At the r2SCAN+D3(BJ) level, a 2D sheet of SnS2 (2L, θ = 180°, S atop S) shows a CBM depth below vacuum of 5.22 eV. At the r2SCAN+D4 level, a 2D sheet of Bi2S3 (2L, θ = 180°, S atop S) shows a CBM depth below vacuum of 5.23 eV. At the rVV10 level, a sheet of WSeTe (remark: doubtful) shows a CBM depth below vacuum of 3.41 eV. According to HSE06, a 2D sheet of WSSe (bilayer, one layer rotated by 180°, S at the hollow site) (remark: doubtful) has a CBM depth below vacuum of 3.13 eV. At the PBEsol+D3(BJ) level, a sheet of GaSe shows a CBM depth below vacuum of 3.61 eV. According to r2SCAN+rVV10, a 2D sheet of HgPbTe2 (2L, θ = 180°, Te atop Te) (remark: doubtful) has a CBM depth below vacuum of 4.71 eV. At the LDA level, a 2D sheet of CdCl2 (2L, parallel, top-layer Cl over bottom-layer Cd) shows a CBM depth below vacuum of 4.69 eV. At the PBE+D3(BJ) level, a 2D sheet of PtS2 shows a CBM depth below vacuum of 4.52 eV. According to optB88-vdW, a 2D sheet of BiSnSbTe4 (parallel-stacked bilayer with Te directly above non-interfacial Te) (remark: doubtful) has a CBM depth below vacuum of 4.72 eV. According to HSE06, a 2D sheet of BiSbSeTe2 (bilayer, 180° twist, Te on top of Se) (remark: doubtful) has a CBM depth below vacuum of 4.26 eV. According to PBE+D3(BJ), a sheet of InSbSe2Te (remark: doubtful) has a CBM depth below vacuum of 4.98 eV. According to r2SCAN, a 2D sheet of PtSe2 (2L, θ = 180°, Se aligned over a deeper Se atom) (remark: doubtful) has a CBM depth below vacuum of 4.53 eV. At the LDA level, a sheet of GeSe (two layers, parallel, Ge over Se) (remark: doubtful) shows a CBM depth below vacuum of 4.44 eV. According to HSE06, a 2D sheet of MoSSe (2L, θ = 0°, Se-over-hollow registry) (remark: doubtful) has a CBM depth below vacuum of 4.80 eV. At the PBE+D3(BJ) level, a sheet of ZrSSe (two layers, parallel, Se over Se) shows a CBM depth below vacuum of 5.22 eV. At the LDA level, a 2D sheet of AlInCdS4 (remark: doubtful) shows a CBM depth below vacuum of 4.36 eV. At the r2SCAN+D3(BJ) level, a sheet of InS shows a CBM depth below vacuum of 4.42 eV. At the PBE+D3(BJ) level, a 2D sheet of ZrS2 (2L, θ = 180°, S atop S) shows a CBM depth below vacuum of 5.43 eV. At the LDA level, a 2D sheet of MoSeTe (remark: doubtful) shows a CBM depth below vacuum of 3.63 eV. At the r2SCAN+D3(BJ) level, a sheet of InGaSSe (remark: doubtful) shows a CBM depth below vacuum of 3.84 eV. At the PBE+D3(BJ) level, a sheet of ZrNBr (two layers, parallel, Br over Zr) shows a CBM depth below vacuum of 4.61 eV. According to RPBE+D3, a 2D sheet of Bi2Te3 (2L, θ = 180°, Te atop Te) has a CBM depth below vacuum of 4.31 eV. According to LDA, a 2D sheet of HfS2 (2L, parallel, top-layer S over bottom-layer Hf) has a CBM depth below vacuum of 5.54 eV. According to HSEsol, a 2D sheet of GaInSeTe (bilayer, 180° twist, Te on top of In) (remark: doubtful) has a CBM depth below vacuum of 4.43 eV. At the rev-vdW-DF2 level, a sheet of MoTe2 (two layers, turned 180°, Te over a hollow) shows a CBM depth below vacuum of 4.01 eV. At the PBE+D3(BJ) level, a 2D sheet of PtSSe (remark: doubtful) shows a CBM depth below vacuum of 4.79 eV. According to r2SCAN+D3(BJ), a sheet of InGaTe2 (two layers, turned 180°, Te over a hollow) (remark: doubtful) has a CBM depth below vacuum of 3.88 eV. According to rSCAN, a 2D sheet of MoS2 (bilayer, one layer rotated by 180°, S at the hollow site) has a CBM depth below vacuum of 4.31 eV. According to PBE+D3, a sheet of InSbTe3 (two layers, turned 180°, Te over Sb) (remark: doubtful) has a CBM depth below vacuum of 4.24 eV. According to PBE+D3(BJ), a sheet of Bi2Se3 (two layers, turned 180°, Se over Se) has a CBM depth below vacuum of 5.00 eV. At the LDA level, a 2D sheet of Ge2SbScSe5 (remark: doubtful) shows a CBM depth below vacuum of 4.30 eV. According to PBE+D3(BJ), a 2D sheet of Hf2N2IBr (remark: doubtful) has a CBM depth below vacuum of 4.30 eV.